We ran optB86b-vdW on LuAlO3 (space group No. 155) and found that its effective mass of electrons is 0.39 mₑ.

We ran DFT-PBE on SnSi11 (space group Cm) (remark: doubtful: the gap is so narrow that the bands may be inverted) and found that its effective mass of electrons is 0.27 mₑ.

We ran DFT-PBEsol on Cs2RbInF6 (space group No. 225) (uniaxial [111] strain of -1.5%) and found that its effective mass of electrons is 0.50 mₑ.

When SnPtS4 (space group No. 10) is calculated with DFT-PBE, the effective mass of electrons is 0.45 mₑ.

When CdSnO2 (space group P4mm) (on the lattice of MgSnO2) is calculated with PBE+D3(BJ), the effective mass of electrons is 0.33 mₑ.

When LaCuS2 (space group No. 14) (uniaxial [010] strain of +1%) is calculated with DFT-PBE, the effective mass of electrons is 0.49 mₑ.

When HfZrGe2O8 (space group No. 115) is calculated with DFT-PBE, the effective mass of electrons is 0.25 mₑ.

When Pb4STe3 (space group Pm) is calculated with DFT-PBEsol (remark: doubtful), the effective mass of electrons is 0.20 mₑ.